Calculated properties

crystal	case	functional	remark	log10 of the surface mass-transport diffusivity δD in cm³/s at 100 °C (across [010], stoichiometric crystal)	log10 of the surface mass-transport diffusivity δD in cm³/s at 300 °C (across [010], stoichiometric crystal)	log10 of the surface mass-transport diffusivity δD in cm³/s at 400 °C (across [010], stoichiometric crystal)
adsorbed atomic Mo on the Si-terminated surface of (101)-oriented C11b MoSi$_{2}$	bulk-truncated surface, most stable termination	PBEsol + transition-state theory with r2SCAN vibrations	the same calculation in r2SCAN missed its lab check on pure metals' adatoms; a lower path may exist; this ideal face wouldn't be stable in equilibrium; may not be converged with the cell's size	-58.5	-40.9	-36.1